Calculations on trigonal In2AsP(11-20) (space group P3m1) (film 8.4 angstroms in thickness) with PBE0@PBE yield a theoretical minimum direct band gap of 2.488 eV.